Calculated properties

hybrid DFT (HSE06) gives the Al adatom at the S surface of suspended single-layer Janus 2H-WSSe (remark: such sites, shapes and spins missed their lab check) a vertical distance of Al above the outermost atomic plane, charge -1 of 1.80 Å and a net atomic charge of Al from Bader analysis, charge state -1 of 0.91 e.